crystal & space group & case & theory & remark & result \\
\hline
H-terminated Ge(100)-(2×1) (one H per dimer atom) & - & etch step (*Ge)2Ge(OH)2 + H2O(g) + NH3(g) → (*Ge)Ge(OH)3 + *GeH + NH3(g) (H2O breaking the Ge-Ge back bond, with NH3 as the proton's relay; once the site has reacted with 1 H2O), computational cell spanning 1.28 nm² in the surface plane & HSE06-D3(BJ)//r2SCAN+rVV10 & r2SCAN+rVV10 missed its lab check on barriers; a barrierless path may exist; a higher saddle may lie on the way; the saddle covers only a later part of the step & reaction barrier measured from the adsorbed initial state 1.80 eV; E$_{TS}$ (relative to separated reactants) 0.79 eV \\
Al$_2$O$_3$ on In$_{0.5}$Ga$_{0.5}$As(001) with As termination & - & As atom (bonded to 1 H at 1.52 Å, 1 Ga at 2.45 Å and 2 In at 2.60 to 2.61 Å; bonded to the added H; 9.4 Å into the In0.5Ga0.5As from the other interface) at As on Ga's site with added H (charge +1; 8.8 Å into the In0.5Ga0.5As from the interface) in a stack & r2SCAN ΔSCF on HSE06 geometries & atoms' shifts narrowly missed their lab check; one small model of the interface; the alloy is an ordered stand-in & As 3d chemical shift relative to the same atom in the absence of the defect 0.08 eV \\
amorphous-phase In$_2$O$_3$ & - & In atom (bonded to 6 O; to 5 O without the defect; 2.38 Å from the defect) at interstitial H (charge -1; as a hydroxyl; nearest metals In at 2.4 Å, In at 2.6 Å, In at 2.6 Å, In at 2.9 Å and In at 2.9 Å) & LAK on r2SCAN geometries & such values missed their lab check, which had only other elements; a learned potential made the glass; it may ionize in a larger cell; metals trap two of the electrons, and in HSE06 such forms are almost never as stable as charge +1; includes a lasting rearrangement of the glass & nuclear quadrupole interaction constant C_Q(¹¹⁵In) 293 MHz \\
α-quartz silica & P3$_2$21 & C-F pair (CO–FO), overall spin moment 0 μB when the defect charge is +1, 1 μB when it is 0 & r²SCAN & - & mass-weighted lattice relaxation ΔQ between the +1 and 0 charge states 2.33 amu^½ Å; largest single-atom relaxation between charge states +1 and 0 0.21 Å \\
indium zinc oxide (amorphous, 1 In per 3 Zn) & - & Zn atom (with a share of the trapped electrons; neighbours O at 1.93, 1.95 and 2.08 Å; nearest metal Zn at 2.44 Å; 1.69 Å from the defect) at an O vacancy with one H 3.7 Å away (charge -1; as H on metal; the missing O was bonded to 4 Zn; the metals nearest to the vacant site are Zn at 1.3 Å, Zn at 1.7 Å, Zn at 1.7 Å, Zn at 2.8 Å and In at 3.3 Å) & HSE06 ΔSCF on r2SCAN geometries & not checked against measurements; a learned potential made the glass; it may ionize in a larger cell; metals trap two of the electrons, and in HSE06 such forms are almost never as stable as charge +1; includes a lasting rearrangement of the glass; without the cell's charged background, about 0.2 eV higher per unit of positive charge & Zn 2p XPS binding energy shift vs. the mean over Zn atoms in the defect-free film -0.33 eV \\
Zr diffusion along the Rh(111)/Al-terminated α-Al$_2$O$_3$(0001) coincidence interface & - & 3:1 coincidence cell, rotation angle 30°, Al$_2$O$_3$ strained by -2.2% and -2.2% & RPBE & the same calculation in r2SCAN missed its lab check; an idealized interface; the cell's two interfaces act on each other across the thin layer & substitutional Zr energy relative to the most stable Zr site there 0.00 eV \\
a free-standing (-111) film of 3 cation layers cut from monoclinic (P21/c) Hf0.5Zr0.5O2 & - & Hf and Zr in alternate planes, with 4 × (O replaced by 2 F) on each face per 44 Å² cell & r2SCAN+rVV10 & not checked against measurements & effective coordination number (ECoN) of cation layer 1 from the higher-vacuum-level surface 6.7; effective coordination number (ECoN) of cation layer 2 from the higher-vacuum-level surface 6.8; effective coordination number (ECoN) of cation layer 3 from the higher-vacuum-level surface 6.6 \\
P-site-doped AlP (F-43m) with 3.8×10²⁰ S atoms per cm³ (1.56% of that sublattice) & - & periodic neutral impurities, r2SCAN lattice of the undoped host, spin-orbit coupling neglected & r²SCAN & not checked against measurements & root-mean-square matrix element for electron scattering by dopants, multiplied by the cell volume, at wavevector transfer 1.15 Å⁻¹ and 0.00 eV from the band edge 65 eV Å³ \\
adsorbed Ir(cyclo[C(CH$_2$)CHCHCHCH])(1,3-chd) on the Ir(100) slab & - & chd: 1,3-cyclohexadiene & rev-vdW-DF2 & an adsorbate's ring lies on the surface, and has nearly left its metal & net Bader charge of the adsorbate -0.14 e; ΔWF on adsorption, 1.86 nm² per adsorbate -1.17 eV; upper end of the adsorbate's harmonic vibrational spectrum 3106 cm^-1 \\
amorphous 1:1:2 indium-gallium-zinc oxide & - & Ga atom (bonded to 4 O; 2.91 Å from the defect) at an O vacancy (charge +2; the missing O was bonded to 2 Ga and 1 Zn; nearest metals Zn at 2.6 Å, Ga at 2.9 Å, Ga at 3.0 Å, Zn at 3.1 Å and Zn at 3.2 Å) & r²SCAN & not checked against measurements; a learned potential made the glass; includes a lasting rearrangement of the glass; without the cell's charged background, about 0.2 eV higher per unit of positive charge; with the core hole its sign may differ & initial-state gallium 1s core-electron binding energy minus its mean value in the film without defects 0.67 eV; ΔE$_B$(Ga 1s, initial state) with respect to the same site in the defect-free cell 0.66 eV \\
diamond (carbon) & - & substitutional Se (SeC), charge -1, spin 1/2, about Cs symmetry, nucleus: C with 4 C at 1.52 to 1.56 Å, 2.56 Å from the atom with the most spin & DD-PBE0 on HSE06 geometries & this charge is never the stable one; probably depends on the cell's size & isotropic HFCC for ¹³C 34.6 MHz; axial component b of the carbon-13 hyperfine tensor (A∥ = a + 2b) 0.51 MHz; net unpaired spin inside the atomic Voronoi polyhedron 0.014 electrons \\
outward diffusion of H at the Al-terminated γ-TiAl(110) surface & - & indices of the four-atom cell, 1.5 H atoms/nm², from its most stable site 2.15 to 5 Å deep to that up to 2.15 Å deep, no tunneling & BEEF-vdW + harmonic transition-state theory on rescaled rev-vdW-DF2 geometries and vibrations & not checked against measurements & lg(k/s⁻¹) at 200 °C 6.4; lg(k/s⁻¹) at 300 °C 7.6; lg(k/s⁻¹) at 400 °C 8.3 \\
CuAu-I ordered As$_2$GaIn & - & migration of the Pd interstitial, an ordered alloy, path: the lowest for long-range travel within one plane, charge 0 & HSE06 & a rival form or path lies close; not checked against measurements & migration volume ΔV$_m$ = ∂E$_m$/∂P 4.4 Å³; strain derivative of the migration barrier for biaxial strain in the (001) plane (tensile positive) -10 meV/%; slope of the migration barrier with tensile strain under uniaxial stress along [100] of the tetragonal cell -5 meV/% \\
H at an interstitial site in amorphous Al-Sn-Zn oxide (Al:Sn:Zn = 1:2:4 at. ratio) & - & site mean & DD-PBE0 + transition-state theory with r2SCAN prefactors & a learned potential made the glass; not checked against measurements; a larger cell would probably lower r2SCAN's barrier at some sites & log₁₀ Γ (Γ in s⁻¹), minimum-barrier hop from metal-bonded H to hydroxyl, charge -1, T = 100 °C 0.9; log₁₀ Γ (Γ in s⁻¹), minimum-barrier hop from metal-bonded H to hydroxyl, charge -1, T = 250 °C 4.4; log₁₀ Γ (Γ in s⁻¹), minimum-barrier hop from metal-bonded H to hydroxyl, charge -1, T = 400 °C 6.3 \\
near-interface H interstitial in Si$_3$N$_4$/Si(001) & - & distance to interface 2 = 1.5 Å, in a-Si$_3$N$_4$, CN(N) = 1 at q = +1, CN(Si) = 1 at q = -1 & HSE06 & one site in one model; the H stays a proton, with its electrons on the stack's own atoms; its depth differs with its charge; this method missed its lab check & effective correlation energy U_eff at charge state 0 -1.31 eV \\
rutile tin dioxide & - & F-In pair (FO–InSn), charge +1, spin 1/2, about Cs symmetry, nucleus: O with 2 Sn at 2.17 to 2.18 Å and 1 In at 2.29 Å, with the most spin & HSE06 & - & isotropic part of the ¹⁷O hyperfine tensor -52.3 MHz; axial component of the ¹⁷O hyperfine tensor, (A∥ − A$_{iso}$)/2 -131 MHz; ¹⁷O quadrupolar coupling constant C$_Q$ -13.5 MHz; quadrupole asymmetry parameter 0.27; net unpaired spin inside the atomic Voronoi polyhedron 0.900 electrons; l = 0 projected spin population in the atom's PAW sphere 0.013 electrons \\
gallium zinc oxide (amorphous, 5 Ga per 1 Zn) & - & Ga atom (neighbours O at 1.85, 1.85, 1.86 and 1.92 Å; nearest metal Ga at 2.81 Å; 1.89 Å from the defect) at an O vacancy (charge +2; the missing O was bonded to 3 Ga; nearest metals Ga at 1.9 Å, Ga at 2.6 Å, Ga at 2.8 Å, Ga at 3.0 Å and Ga at 3.0 Å) & r2SCAN ΔSCF & not checked against measurements; a learned potential made the glass; includes a lasting rearrangement of the glass; without the cell's charged background, about 0.2 eV higher per unit of positive charge & Ga 2p XPS binding energy shift vs. the mean over Ga atoms in the defect-free film 0.34 eV \\
Al adatom on freestanding monolayer 1T-SnS$_2$ & - & - & rev-vdW-DF2 & a further charge may be stable & charge state with the lowest formation energy at midgap E$_F$ 1 e \\
tetragonal (P42/nmc) HfO2 with Mg on 6.25% of the cation sites and compensating vacancies on 3.12% of the O sites & - & clamped to the polar phase's (001) plane at -2% biaxial strain, in its own lowest orientation, one quasi-random Hf30Mg2O62 cell & HSE06 on r2SCAN+rVV10 geometries & not checked against measurements; the tetragonal cell is distorted, and is tetragonal only on average & calculated bandgap energy (counting any defect levels) 5.96 eV \\
Zn_Si defect 0.7 Å beneath the Si/Ti-terminated (210) surface of TiSi & - & lattice constants b < c < a & rev-vdW-DF2 & this method missed its lab check on pure metals; run without spin, though it may be magnetic & substitutional formation energy E$_{form}$ (Zn supplied by solid zinc, Si removed to solid silicon) 1.42 eV; E$_{segr}$ from a like site at 5.0 Å depth to this site (negative if exothermic) 0.24 eV \\
uncovered (111) face of rhodium & - & surface Rh atom (bonded to 9 Rh, and to W of the adsorbate; level with the adsorbate-free surface's top heavy atom) beside intact adsorbed WOCl4, adsorbate coverage of 1.01 per nm² & r2SCAN on r2SCAN+rVV10 geometries & partly dissociated, with a bond stretched by over 18%; at best metastable, as a reacted form is lower & ground-state Bader charge of Rh -0.14 e; Rh Bader charge (core-hole state, incl. hole charge) -0.23 e \\
amorphous 2:1:3 indium-gallium-zinc oxide & - & In atom (bonded to 6 O; 3.97 Å from the defect) at interstitial H (charge -1; as H on metal; nearest metals Zn at 1.7 Å, Ga at 1.8 Å, In at 2.6 Å, Ga at 3.0 Å and Zn at 3.0 Å) & r²SCAN & not checked against measurements; a learned potential made the glass; usually not the lowest form at this charge; without the cell's charged background, about 0.2 eV higher per unit of positive charge; with the core hole its sign may differ & initial-state indium 1s core-electron binding energy minus its mean value in the film without defects -0.03 eV; ΔE$_B$(In 1s, initial state) with respect to the same site in the defect-free cell -0.11 eV \\
amorphous InGaZn$_4$O$_7$ capped with amorphous HfO$_2$ & - & Zn atom (bonded to 1 H at 1.84 Å and 4 O at 2.01 to 2.18 Å; bonded to the added H; 0.2 Å into the amorphous InGaZn4O7 from the interface) at an O vacancy with added 2 H (charge +2; 1.4 Å into the amorphous InGaZn4O7 from the interface) in a stack & HSE06 ΔSCF & atoms' shifts narrowly missed their lab check; one small model of the interface; includes a wider rearrangement of the stack; atoms move off their sites & Zn 2p chemical shift relative to the same atom in the absence of the defect 0.16 eV \\
otherwise H-covered 3C-SiC(001)-2×1 & - & reaction H(g) + Cl* → HCl(g) (abstraction by a radical) at a surface Si atom, a neighbouring Si bears H, 1.52 nm² cell & transition-state theory on HSE06-D3(BJ)//r2SCAN+rVV10 & r2SCAN+rVV10 missed its lab check on barriers & log10(rate/s⁻¹) per free site from the gas at 1 Torr, 1100 °C 3.9; log10(rate/s⁻¹) per free site from the gas at 1 Torr, 1350 °C 4.2; log10(rate/s⁻¹) per free site from the gas at 1 Torr, 1600 °C 4.4 \\